DFT results

slab model of the monoclinic HfO₂ (111) surface (P21/c, free-standing, 5 cation layers), 2×1 cell, bare by r²SCAN+rVV10 (remark: the same calculation in HSE06 missed its lab check; the k-mesh can miss a band edge) => ionisation energy (from the bulk band edge, mean of both faces) 7.36 eV